a free-standing (111) film of 5 cation layers cut from polar orthorhombic (Pca21) HfO2, polar axis c, with 3 H2O taken up on each face per 45 Å² cell
functional: one-shot HSE06 on r²SCAN+rVV10 orbitals and geometries
remark: not checked against measurements; sensitive to the arrangement of H; the k-mesh can miss a band edge
electron affinity E_vac − EC (bulk EC, surface with positive bound polarization charge): 0.04 eV
electron affinity of the P− face measured from the bulk EC: 2.14 eV

unsupported (110) nanosheet comprising 6 cationic layers of t-Hf0.5Zr0.5O2 (P42/nmc), top and bottom each with 1 NH instead of O per 26 Å² cell, alternating atomic layers of Hf and Zr, (hkl) in the 3.6 × 3.6 × 5.2 Å setting
functional: r²SCAN+rVV10
remark: not checked against measurements; it may have no barrier to the lower form; sensitive to the arrangement of H; only metastable; the k-mesh can miss a band edge
χ (bulk CBM, two-surface average): 2.21 eV

freestanding (-101)-oriented monoclinic ZrO2 (P21/c) thin film with a thickness of 12 cation layers, pristine surface
functional: one-shot HSE06 on r²SCAN+rVV10 orbitals and geometries
remark: not checked against measurements; the k-mesh can miss a band edge
χ (bulk CBM, two-surface average): 1.96 eV